[r²SCANh] CdS2O7 (cadmium disulfate) (space group P2_1/c): theoretical band gap = 5.97 eV
[r2SCAN meta-GGA] RbCu4TeS2 (space group P4/mmm): volume = 19.9 Å³ per atom
[DFT (PBE)] K3CrS4 (space group Fmm2): formation energy = -0.96 eV per atom
[r2SCAN meta-GGA] NaLi2SrH6 (space group Fm-3m): magnetic moment = 0.00 μB per atom
[r2SCAN meta-GGA] RbFe2S3 (space group Cmcm): formation energy = -0.93 eV per atom
[r²SCAN+U] Tl2MoBr6 (space group C2/m): formation energy = -0.84 eV per atom
[r²SCAN+U+rVV10] KVMoF6 (space group Pmmm): density = 3.57 g/cm³, energy above competing phases = 51 meV/atom
[DFT (PBE)] Ce3Pd3Bi4 (space group I-43d): magnetic moment = 0.00 μB per atom
[DFT (PBE)] K2NbVF6 (space group Fm-3m): magnetic moment = 0.00 μB per atom
[r2SCAN meta-GGA] FeRu (space group Pm-3m): largest atomic moment = 3.16 μB, magnetisation = 0.00 T, size of the spin polarisation at Fermi level = 0.0 %
[r2SCAN meta-GGA] Li2ZnGeSe4 (space group Pc): theoretical band gap = 2.30 eV; vs experimental value: band gap = 1.86 eV (monoclinic)
[G₀W₀@r²SCAN] HfZrO2S2 (space group R3m): least direct gap by G0W0 from r2SCAN = 3.75 eV, excess of the least direct gap over the band gap by G0W0 from r2SCAN = 0.05 eV
[r2SCAN meta-GGA] CaFe2O4 (calcium ferrite) (space group R-3m): formation energy = -2.10 eV per atom; vs experimental value: CaFe2O4 (Pnma): formation enthalpy = -363.37 kcal/mol (298 K)
[diffusion Monte Carlo on cohesion (with LDA's fixed nodes)] aluminate sodalite Sr4Al6O12S: cohesive energy by diffusion Monte Carlo = 6.05 eV per atom
[DFT (PBE)] LiVFeGe (space group F-43m): magnetic moment = 0.00 μB per atom
[r2SCAN meta-GGA] Gd3Ru2Ge3 (space group Cmcm): theoretical band gap = 0.00 eV
[r²SCAN+D4] Hg2OI (space group C2/m): formation energy = -0.35 eV per atom
[DFT (PBE)] Cr2WO6 (space group P-31c): theoretical band gap = 0.93 eV
[DFT (PBE)] Na4EuSi2Se6 (space group C2): formation energy = -1.08 eV per atom
[r²SCAN+U] Bi2MnFeO6 (space group Pc): volume = 12.5 Å³ per atom
[DFT (PBE)] Li7Sn (space group Fm-3m): formation energy = -0.17 eV per atom
[r²SCAN+rVV10] InTaS3I (space group P-1): volume = 35.0 Å³ per atom
[r²SCAN+U] CoNbCl6 (space group R3): magnetic moment = 0.00 μB per atom
[r²SCAN+U] paraelectric hexagonal YMnO3 (space group P63/mmc): shear modulus = 78 GPa, Young's modulus = 203 GPa
[AFQMC on cohesion (against r²SCAN)] Rb2GeTeO6 (space group R3): correction by AFQMC to the cohesive energy = 0.00 eV per atom
[r²SCAN+rVV10] RbReN3Cl5 (space group Immm): formation energy = -0.96 eV per atom
[the RPA on the volume (on PBEsol's orbitals)] Cs2IBr5 (space group R-3m): volume by the RPA = 37.31 Å³ per atom
[r²SCAN+rVV10] TlAgHg2S4 (space group I-4): theoretical band gap = 0.00 eV
[r²SCAN+rVV10] Cu(OH)Cl (space group P2_1/c): density = 3.85 g/cm³, energy above competing phases = -7 meV/atom, cohesive energy = 3.58 eV/atom; vs experimental value: Cu(OH)Cl (hexagonal): density = 3.78 g/cm³
[r²SCAN+D4] (PBrCl2)(POCl3) (space group P-1): volume = 27.1 Å³ per atom
[r2SCAN meta-GGA] MgAgAl (space group Cmcm): density = 4.89 g/cm³, energy above competing phases = -7 meV/atom, cohesive energy = 2.87 eV/atom, states at Fermi level = 0.19 per eV per atom
[DFT (PBE)] WRuP (space group Pnma): volume = 13.7 Å³ per atom